DD-PBE0 gives substitutional N at the O site in low-density amorphous InGaZnO₄ (ρ = 5.24 g/cm³) (O site originally coordinated by two Zn at 1.86 and 1.89 Å and one In at 2.05 Å) (remark: a learned potential made the glass; not checked against measurements, and a related check on crystals missed; one site in one model) an O vacancy filling energy relative to ½N₂ (q = 0 empty, q = -1 filled, EF at the CBM, negative if exothermic) of 0.00 eV and an O vacancy filling energy relative to ½N₂ (q = +2 empty, q = -1 filled, EF at the CBM, negative if exothermic) of -1.62 eV.
HSE predicts that the N_O defect in a-In-Ga-Zn-O with a cation ratio of In:Ga:Zn = 1:2:1 (on a threefold-coordinated O site with Ga neighbors at 1.82, 1.85 and 2.09 Å in the pristine host) (remark: a learned potential made the glass; not checked against measurements, and a related check on crystals missed; one site in one model) has an O vacancy filling energy relative to ½N₂ (q = 0 empty, q = -1 filled, EF at the CBM, negative if exothermic) of 0.17 eV and an O vacancy filling energy relative to ½N₂ (q = +2 empty, q = -1 filled, EF at the CBM, negative if exothermic) of -0.99 eV.
DD-PBE0 predicts that the F_O defect in a-In-Ga-Zn-O with a cation ratio of In:Ga:Zn = 4:1:1 (parent site O, CN = 4: Ga (2.07 Å), In (2.18, 2.19, 2.20 Å)) (remark: a learned potential made the glass; not checked against measurements; one site in one model) has an O vacancy filling energy relative to ½F₂ (q = +2 empty, q = +1 filled, EF at the CBM, negative if exothermic) of -4.51 eV.
HISS gives nitrogen substituting for oxygen in amorphous gallium zinc oxide with Ga:Zn = 2:1 (on a threefold-coordinated O site with Ga neighbors at 1.84, 1.86 and 1.87 Å in the pristine host) (remark: a learned potential made the glass; not checked against measurements, and a related check on crystals missed; one site in one model) an O vacancy filling energy relative to ½N₂ (q = 0 empty, q = -1 filled, EF at the CBM, negative if exothermic) of -2.12 eV and an O vacancy filling energy relative to ½N₂ (q = +2 empty, q = -1 filled, EF at the CBM, negative if exothermic) of -4.56 eV.
DD-PBE0 gives the F_O defect in a-In-Ga-Zn-O with a cation ratio of In:Ga:Zn = 1:1:4 (O site with Ga–O = 1.82 Å and Zn–O = 1.90, 1.94 Å before defect formation) (remark: a learned potential made the glass; not checked against measurements; one site in one model) an O vacancy filling energy relative to ½F₂ (q = 0 empty, q = +1 filled, EF at the CBM, negative if exothermic) of -3.73 eV and an O vacancy filling energy relative to ½F₂ (q = +2 empty, q = +1 filled, EF at the CBM, negative if exothermic) of -5.10 eV.
DD-PBE0 predicts that N on O's site in amorphous In-Ga-Zn oxide (In:Ga:Zn = 1:4:1) (at an O site originally bonded to Zn at 1.96 Å, Zn at 1.98 Å, Ga at 2.02 Å, In at 2.17 Å) (remark: a learned potential made the glass; not checked against measurements, and a related check on crystals missed; one site in one model) has an O vacancy filling energy relative to ½N₂ (q = 0 empty, q = -1 filled, EF at the CBM, negative if exothermic) of -0.84 eV and an O vacancy filling energy relative to ½N₂ (q = +2 empty, q = -1 filled, EF at the CBM, negative if exothermic) of -2.16 eV.
DD-PBE0 gives chlorine substituting for oxygen in amorphous indium zinc oxide with In:Zn = 1:3 (O site, first shell in the undefected cell: 2 Zn at 1.92, 2.15 Å + 2 In at 2.17, 2.43 Å) (remark: a learned potential made the glass; not checked against measurements; one site in one model) an O vacancy filling energy relative to ½Cl₂ (q = 0 empty, q = +1 filled, EF at the CBM, negative if exothermic) of -1.38 eV and an O vacancy filling energy relative to ½Cl₂ (q = +2 empty, q = +1 filled, EF at the CBM, negative if exothermic) of -1.86 eV.